r2SCAN-D4//ωB97X-D3(BJ) gives the gas-phase dipolar dissociation e⁻ + MoO → Mo⁺ + O⁻ + e⁻ (remark: not checked against measurements) a thermochemical reaction threshold ΔE(0 K) of 11.32 eV.

CCSD(T)//ωB97X-D3(BJ) predicts that the gas-phase EI fragmentation B2(OH)4 + e⁻ → [B(OH)2]⁺ + B(OH)2 + 2e⁻ (parent molecule: tetrahydroxydiboron) (remark: not checked against measurements) has a thermochemical reaction threshold ΔE(0 K) of 11.20 eV.

PBE0-D3(BJ)//ωB97X-D3(BJ) gives the gas-phase dissociative ionization e⁻ + TaO(OMe)3 → TaO(OMe)2 + OCH3⁺ (rearranged) + 2 e⁻ (remark: not checked against measurements) a thermochemical reaction threshold ΔE(0 K) of 12.16 eV.

r2SCAN-D4//ωB97X-D3(BJ) predicts that the gas-phase dissociative ionization e⁻ + SiEt2Cl2 → SiEtCl2 + C2H5⁺ + 2 e⁻ (remark: not checked against measurements) has a thermochemical reaction threshold ΔE(0 K) of 11.73 eV.

B2GP-PLYP-D3(BJ)//ωB97X-D3(BJ) predicts that the SeBr⁺ + NH2⁻ channel in the electron-impact ion-pair dissociation of gas-phase SeBr(NH2) (remark: not checked against measurements) has a thermochemical reaction threshold ΔE(0 K) of 10.88 eV.

ωB97M-V//ωB97X-D3(BJ) gives the gas-phase dissociative electron attachment e⁻ + Al(NEtMe2) → Al⁻ + NEtMe2 (remark: not checked against measurements) a thermochemical reaction threshold ΔE(0 K) of 0.26 eV.

PBE0-D3(BJ)//ωB97X-D3(BJ) predicts that O⁻ production by DEA to gas-phase SO2Br2 with SOBr2 as the neutral fragment (remark: not checked against measurements) has a thermochemical reaction threshold ΔE(0 K) of 2.56 eV.

CCSD(T)//ωB97X-D3(BJ) gives the Br-loss channel forming SeO2⁻ in DEA to gaseous SeO2Br (remark: not checked against measurements) a thermochemical reaction threshold ΔE(0 K) of -1.77 eV.

PBE0-D3(BJ)//ωB97X-D3(BJ) predicts that the gas-phase dissociative ionization e⁻ + Co(MeCp)(CO)2 → Co(CO)2⁺ + MeCp + 2 e⁻ (remark: not checked against measurements) has a thermochemical reaction threshold ΔE(0 K) of 10.20 eV.

ωB97M-V//ωB97X-D3(BJ) predicts that the gas-phase dissociative electron attachment e⁻ + SnMe3(NMe2) → SnMe3 + NMe2⁻ (remark: not checked against measurements) has a thermochemical reaction threshold ΔE(0 K) of 2.24 eV.

ωB97M-V//ωB97X-D3(BJ) gives the gas-phase dissociative electron attachment e⁻ + TiCl3(OPh) → TiCl2(OPh)⁻ + Cl (remark: not checked against measurements) a thermochemical reaction threshold ΔE(0 K) of 1.96 eV.

ωB97M-V//ωB97X-D3(BJ) predicts that H atom elimination from gaseous CH2FCH=CH2 upon electron capture to leave the CHFCHCH2⁻ anion (parent molecule: 3-fluoropropene) (remark: not checked against measurements) has a thermochemical reaction threshold ΔE(0 K) of 3.02 eV.

PBE0-D3(BJ)//ωB97X-D3(BJ) gives the gas-phase dissociative electron attachment e⁻ + Me2C=CH2 → CH3C(CH2)2 + H⁻ (parent molecule: isobutene) (remark: not checked against measurements) a thermochemical reaction threshold ΔE(0 K) of 3.01 eV.

ωB97M-V//ωB97X-D3(BJ) predicts that the gas-phase ion-pair formation e⁻ + Nb(O)Me → NbO⁺ + CH3⁻ + e⁻ (remark: not checked against measurements) has a thermochemical reaction threshold ΔE(0 K) of 9.55 eV.

B2GP-PLYP-D3(BJ)//ωB97X-D3(BJ) gives the gas-phase dissociative electron attachment e⁻ + AlMe(NH2)2 → AlMe(NH2) + NH2⁻ (remark: not checked against measurements) a thermochemical reaction threshold ΔE(0 K) of 3.93 eV.

r2SCAN-D4//ωB97X-D3(BJ) predicts that Cl⁺ fragment ion production via e⁻ + IrCl(OH) → Ir(OH) + Cl⁺ + 2e⁻ in the gas phase (remark: not checked against measurements) has a thermochemical reaction threshold ΔE(0 K) of 17.23 eV.

PBE0-D3(BJ)//ωB97X-D3(BJ) predicts that the gas-phase dissociative electron attachment e⁻ + GaH2Et → GaH2⁻ + C2H5 (remark: not checked against measurements) has a thermochemical reaction threshold ΔE(0 K) of 1.77 eV.

r2SCAN-D4//ωB97X-D3(BJ) gives the gas-phase dissociative ionization e⁻ + IrCp(C2H4)(CO) → IrCp(CO) + C2H4⁺ + 2 e⁻ (remark: not checked against measurements; a ground state's spin is unsure) a thermochemical reaction threshold ΔE(0 K) of 12.79 eV.

ωB97M-V//ωB97X-D3(BJ) gives the gas-phase dissociative electron attachment e⁻ + c-C4F7 → C4F6 (SMILES FC1(F)[C]C(F)(F)C1(F)F) + F⁻ (parent molecule: heptafluorocyclobutyl radical) (remark: not checked against measurements) a thermochemical reaction threshold ΔE(0 K) of 1.99 eV.

ωB97M-V//ωB97X-D3(BJ) predicts that the F⁻ + ZrF2Cl⁺ ion-pair channel of gas-phase ZrF3Cl under electron impact (remark: not checked against measurements) has a thermochemical reaction threshold ΔE(0 K) of 11.20 eV.

PBE0-D3(BJ)//ωB97X-D3(BJ) predicts that the gas-phase dissociative ionization e⁻ + AcOEt → CH3C(O)OCH2 + CH3⁺ + 2 e⁻ (parent molecule: ethyl acetate) (remark: a structure keeps a stray imaginary mode) has a thermochemical reaction threshold ΔE(0 K) of 13.66 eV.

CCSD(T)//ωB97X-D3(BJ) predicts that the fragmentation of an isolated Ru(C2H4)(CO) molecule into Ru(CO)⁻ and C2H4 upon electron attachment (remark: not checked against measurements; some of this molecule's thresholds have a large triples correction; a ground state's spin is unsure; spin-contaminated) has a thermochemical reaction threshold ΔE(0 K) of 0.31 eV.

PBE0-D3(BJ)//ωB97X-D3(BJ) predicts that the gas-phase dissociative ionization e⁻ + SiMe2(OH)2 → SiMe2(OH)⁺ + OH + 2 e⁻ (remark: not checked against measurements) has a thermochemical reaction threshold ΔE(0 K) of 11.71 eV.

CCSD(T)//ωB97X-D3(BJ) predicts that Br⁻ production by DEA to gas-phase PbBr2 with PbBr as the neutral fragment (remark: not checked against measurements) has a thermochemical reaction threshold ΔE(0 K) of -0.41 eV.

ωB97M-V//ωB97X-D3(BJ) gives dissociative ionization of gas-phase SiHFBrI by electron impact to give SiFBrI⁺ + H + 2e⁻ (remark: not checked against measurements) a thermochemical reaction threshold ΔE(0 K) of 11.49 eV.

ωB97M-V//ωB97X-D3(BJ) gives the gas-phase dissociative electron attachment e⁻ + SiCl(OH)2 → SiCl(OH) + OH⁻ (remark: not checked against measurements) a thermochemical reaction threshold ΔE(0 K) of 1.55 eV.

r2SCAN-D4//ωB97X-D3(BJ) predicts that the gas-phase dissociative electron attachment e⁻ + SiF2(NH2)2 → SiF(NH2)2⁻ + F (remark: not checked against measurements) has a thermochemical reaction threshold ΔE(0 K) of 5.99 eV.

ωB97M-V//ωB97X-D3(BJ) gives the gas-phase dissociative ionization e⁻ + SiMe(NH2) → SiMe⁺ + NH2 + 2 e⁻ (remark: not checked against measurements) a thermochemical reaction threshold ΔE(0 K) of 11.37 eV.

ωB97M-V//ωB97X-D3(BJ) predicts that the gas-phase dissociative ionization e⁻ + Ru(allyl)(CO) → Ru(CO) + allyl⁺ + 2 e⁻ (remark: not checked against measurements) has a thermochemical reaction threshold ΔE(0 K) of 10.86 eV.

B2GP-PLYP-D3(BJ)//ωB97X-D3(BJ) gives the gas-phase dissociative ionization e⁻ + Pt(CO)2(CNMe) → Pt(CO)2 + CNMe⁺ + 2 e⁻ (CNMe: methyl isocyanide) (remark: not checked against measurements) a thermochemical reaction threshold ΔE(0 K) of 12.53 eV.

r2SCAN-D4//ωB97X-D3(BJ) gives Br⁺ fragment ion production via e⁻ + MnBr(CO)2 → Mn(CO)2 + Br⁺ + 2e⁻ in the gas phase (remark: not checked against measurements) a thermochemical reaction threshold ΔE(0 K) of 15.07 eV.

ωB97M-V//ωB97X-D3(BJ) predicts that Cl⁻ production by DEA to gas-phase SiCl(NH2)3 with Si(NH2)3 as the neutral fragment (remark: not checked against measurements) has a thermochemical reaction threshold ΔE(0 K) of 1.62 eV.